Computed values

Crystal; Symmetry; System; Functional; Remark; Minimum optical phonon frequency ω_min at the Γ point (imaginary modes negative) [cm-1]
α-GeTe; R3m; +1.5% biaxial (0001) strain at constant perpendicular cell length; PET-OMat-S (machine-learned potential); -; 94.33
orthorhombic Cd3HgSTe3; Pmm2; -; DFT (PBEsol); -; 23.12
c-TiS2; -; at 4 GPa; DFT (PBE); -; 76.61
hexagonal PtPb; -; -; r2SCAN meta-GGA; -; 70.23
orthorhombic Ru2NiSi6; Immm; -; SevenNet-l3i5 (machine-learned potential); -; 94.51
trigonal In4PAs3; P3m1; -; GFN1-xTB (tight binding); -; 17.47
tetragonal CaGa2Si2; P4mm; -; PET-OMat-S (machine-learned potential); -; 40.02
orthorhombic TiTaAl2; Pmmm; at 6 GPa; SevenNet-0 (machine-learned potential); -; 89.71
orthorhombic GeSiO4; Cmmm; -1.5% biaxial strain parallel to (001); DFT (PBE); -; 175.2
trigonal ZrTe2; P-3m1; -; PBE+D3(BJ); -; 100.9
rhombohedral AgInS2; R-3m; -; MACE-MPA-0 (machine-learned potential); -; 52.84
cubic ScHfCo4; F-43m; -; SevenNet-0 (machine-learned potential); -; 90.70
orthorhombic Ga2AlPAs2; Imm2; -0.5% biaxial strain parallel to (001); DFT (PBE); -; 77.89
trigonal CdSiCSe; P3m1; -; MACE-MPA-0 (machine-learned potential); -; 61.08
tetragonal Cs2Sr2Cl3Br3; P-4m2; -; MACE-MPA-0 (machine-learned potential); -; 18.40
cubic Sn3N4; I-43d; -; PBEsol+D3; -; 63.47
trigonal CdZnSSe; P3m1; -; DFT (PBEsol); -; 46.76
tetragonal SnCdS2; P4/mmm; -; rVV10; -; 48.76
rhombohedral Ge2SeTe; R-3m; -; DFT (PBEsol); -; -79.73
tetragonal CSi3; P-4m2; -; PET-OMAD-S (machine-learned potential); -; 210.7
trigonal CaMg2Bi2; P-3m1; -; WC; -; 57.08
antifluorite Rb2Te; -; -; LAK; -; 73.42
rhombohedral B13Si2; R-3m; -; PET-OMAD-S (machine-learned potential); -; -217.0
rock-salt NaCl; Fm-3m; +2% uniaxial strain along [001], other dimensions held; revPBE; -; 105.8
hexagonal WMoSe4; P-6m2; +2.4% biaxial strain parallel to (0001); PET-OMAD-S+D3(BJ) (machine-learned potential); -; 31.35
monoclinic Hg4SSe3; Pm; -; Stillinger-Weber (force field); -; 46.55
HfSn3Te8; R-3m; -; MACE-MPA-0 (machine-learned potential); -; 25.36
FeSe; -; nanosheet; r2SCAN meta-GGA; doubtful; 147.4
HfZrNb4N6; C2/m; -; PET-OMat-S (machine-learned potential); -; -60.08
tetragonal Sr2TiNbO6; P4/mmm; -; MACE-MPA-0 (machine-learned potential); -; 72.74
tetragonal SrCaZr2O6; P4/mmm; -; rigid-ion Morse (force field); -; -176.2
tetragonal AlPO4; I-4; -1.5% biaxial strain parallel to (001); DFT (PBEsol); -; 125.3